Cu4Hg2SiGeS8 (Pm) | HSE (remark: doubtful: it includes the strain energy of another functional's geometry) | ΔE_mix vs. Pmn21 Cu2HgSiS4 and Pmn21 Cu2HgGeS4 0.411 meV atom⁻¹